Simulation summary

Formula & Space group & System & Functional & Remark & ∫(ρ↑ − ρ↓) dV over the atom's Voronoi cell [electrons] \\
\hline
diamond cubic Si & Fd-3m & interstitial Os, charge +1, spin 1/2, about D2d symmetry, nucleus: Si with 4 Si at 2.36 to 2.38 Å and 1 Os at 2.75 Å, 2.75 Å from the atom with the most spin, mean of 2 alike & DD-PBE0 on HSE06 geometries & sensitive to the k-mesh & 0.023 \\